Simulation summary

r2SCAN gives the ScRhPtIn (100) surface (I-4m2) (10.7 Å thick) a surface energy of 1.6 J/m2.
r2SCAN predicts that a neutral Sn monovacancy (V(Sn)) (11-fold site) in Mg2Pd3Sn2 (R3m) (28-atom supercell, referenced to the pure elements) has a formation energy of 2.1 eV.
r2SCAN+D3(BJ) gives a 2D slab of Sn4PtS8Se2 (Cm) (2-layer) a cleavage energy of 0.3 J/m2.
DD-r2SCANH predicts that GeSi5 (Cc) has a calculated widest gap near the Fermi level of 1.161 eV and a calculated gap between filled and empty levels of 1.161 eV.